Simulation summary

- YLuTa2O8 [P2], at 3 GPa: DFT-PBEsol theoretical Eg^dir 4.346 eV
- scandium orthotantalate (ScTaO4) [I-4m2], fixed YTaO4 cell: DFT-r2SCAN theoretical Eg^dir 3.286 eV